Pt$_{2}$NiSi$_{4}$(11$\bar{2}$0) surface (R$\bar{3}$m) (7.5 Å film) was studied in HSE06 hybrid DFT (remark: doubtful: it includes the strain energy of another functional's geometry), where its γ$_{surf}$ equals 1.36 J/m2.
CaPdAuGa$_{2}$(100) surface (P4/nmm) (4.2 Å film) was studied in r2SCAN meta-GGA, where its nearest-neighbor distance averaged over all atoms equals 2.590 angstrom, its distance between the top and bottom atomic planes of the slab equals 2.775 angstrom and its shortest interatomic contact equals 2.475 angstrom.
Bi at the Ge position in ordered ZnGeP$_{0.5}$As$_{1.5}$ (C2) (1 in 8) was studied in r2SCAN meta-GGA, where its length of lattice vector a equals 12.55 angstrom, its cell parameter along the b axis equals 5.668 angstrom, its unit cell dimension c equals 5.646 angstrom, its average of the 4 shortest interatomic distances from the doping site equals 2.725 angstrom and its change in cell volume per atom equals 2.845 %.
The (100) surface of Ba2SbSnP (P21/m) (14.7 Å film) was studied in DFT-LDA, where its computed lowest direct bandgap equals 0.301 eV.
V2Pd (Fd-3m) was studied in r2SCAN meta-GGA, where its length of lattice vector a equals 6.886 angstrom.
Within HSE06 hybrid DFT, HgZn$_{2}$SSe$_{2}$(100) surface (I$\bar{4}$m2) (6.0 Å film) is found to have a γ$_{surf}$ of 0.33 J/m2.
Hf$_{2}$Ni(100) surface (I4/mcm) (9.5 Å film) was studied in HSE06 hybrid DFT, where its density of electronic states g(E) within roughly 0.2 eV on either side of the Fermi level equals 1.046 states/eV per atom.
TlSe-type In$_{0.5}$Ga$_{0.5}$Te(100) surface (4.1 Å film) was studied in DFT (PBEsol), where its γ$_{surf}$ equals 0.27 J/m2.
Within DFT (PBEsol), Mg$_{5}$Pt$_{6}$Al (Immm) is found to have a lowest zone-centre optic mode frequency (negative when imaginary) of 82.04 cm^-1.
RbKPtTe$_{2}$ (Imm2) was studied in HSE06 hybrid DFT (remark: doubtful), where its average electron effective mass equals 0.40 m_e.
Within r2SCAN meta-GGA, Hg$_{3}$STe$_{2}$(010) surface (Cmc2$_{1}$) (7.7 Å film) is found to have a γ$_{surf}$ of 0.13 J/m2.
Ruddlesden–Popper K$_{2}$NiF$_{4}$(001) surface (13.0 Å film) was studied in HSE06 hybrid DFT (remark: not the ground state), where its γ$_{surf}$ equals 0.19 J/m2.
Within HSE06 hybrid DFT, Pb at the Ge position in Cu$_{2}$CdGeSe$_{2}$Te$_{2}$ (C2) (1 in 4) (remark: doubtful) is found to have a computed width of the largest electronic gap close to E$_{F}$ of 0.447 eV.
A neutral Ir vacancy in Sc$_{2}$IrPd$_{3}$Si$_{4}$ (P$\bar{4}$m2) (40-atom cell, from the pure elements) was studied in r2SCAN meta-GGA, where its formation enthalpy equals 2.59 eV.
Pb at the Ag position (site 2 of 2) in MgAg$_{2}$SnTe$_{4}$ (I$\bar{4}$) (1 in 8) was studied in BEEF-vdW (remark: doubtful: it includes the strain energy of another functional's geometry), where its energy of substitution equals 0.09 eV.
ordered Mg$_{0.25}$Cd$_{0.25}$Zn$_{0.5}$S (I$\bar{4}$2m) was studied in DFT (PBEsol), where its ε$_{∞}$ (isotropic average) equals 5.560, its long-wavelength index of refraction (isotropic average) equals 2.358 and its optical anisotropy Δn (n$_{e}$ − n$_{o}$) equals -0.003.